According to DFT-r2SCAN, Ta3Nb4W in P4/mmm has a tantalum 5d occupation number per atom of 3.9, a mean energy of the filled tantalum 5d states measured from the Fermi level of -1.67 eV, a niobium 4d occupation number per atom of 4.3, a mean energy of the filled niobium 4d states measured from the Fermi level of -1.80 eV, a tungsten 5d occupation number per atom of 4.9 and a mean energy of the filled tungsten 5d states measured from the Fermi level of -1.89 eV.

According to DFT-r2SCAN, BeSnP2 in I-42d has a tin 5s occupation number per atom of 1.3, a normalized first moment of the occupied Sn 5s projected density of states about the VBM of -8.00 eV, a tin 5p occupation number per atom of 2.2, a phosphorus 3p occupation number per atom of 3.6 and a normalized first moment of the occupied P 3p projected density of states about the VBM of -3.02 eV.

At the r2SCAN+rVV10 level, Ni4Co2PdSe12 in C2/m shows a nickel 3d occupation number per atom of 8.6, a mean energy of the filled nickel 3d states measured from the Fermi level of -2.72 eV, a cobalt 3d occupation number per atom of 7.7, a mean energy of the filled cobalt 3d states measured from the Fermi level of -1.85 eV, a palladium 4d occupation number per atom of 9.0 and a mean energy of the filled palladium 4d states measured from the Fermi level of -3.15 eV.

According to r2SCAN+U, Li2Ni(PO4)F in Pnma has a nickel 3d occupation number per atom of 8.2, a normalized first moment of the occupied Ni 3d projected density of states about the VBM of -2.41 eV, a phosphorus 3p occupation number per atom of 1.1, a normalized first moment of the occupied P 3p projected density of states about the VBM of -5.48 eV, an oxygen 2p occupation number per atom of 5.1 and a normalized first moment of the occupied O 2p projected density of states about the VBM of -3.23 eV.